Computed values

Q: What does r2SCAN meta-GGA give for an O atom (bonded to 2 In, 1 Ga and 1 Zn; 3.13 Å from the defect) at interstitial H (charge -1; as a hydroxyl; nearest metals Ga at 2.3 Å, Ga at 2.4 Å, Zn at 2.4 Å, In at 2.6 Å and Zn at 2.7 Å) in amorphous InGaZnO4 (remark: not checked against measurements; a learned potential made the glass; it may ionize in a larger cell; metals trap two of the electrons, and in HSE06 such forms are almost never as stable as charge +1; includes a lasting rearrangement of the glass; without the cell's charged background, about 0.2 eV higher per unit of positive charge; with the core hole its sign may differ)?
A: The O 1s binding energy shift in the initial-state approximation, relative to the O mean in the pristine film is -0.46 eV and the initial-state oxygen 1s core-electron binding energy minus that of the same atom without the defect is -0.17 eV.

Q: What does HSE06 ΔSCF on r²SCAN+rVV10 geometries give for an N atom (in C12H31N4W; bonded to C and W; N-C 1.43 Å, N-W 1.76 Å) of reacted W(NtBu)2(NMe2)2 (turned into C12H31N4W (with H from the slab, on O)) on α-quartz SiO2(0001) with 9.7 geminal silanols per nm² (coverage 0.70 per nm²) (remark: its lab check passed, but had no case like this; other products may be lower)?
A: The N 1s core ionization energy (relative to the vacuum level of the surface with no adsorbate, calibrated using one experimental peak) is 402.15 eV.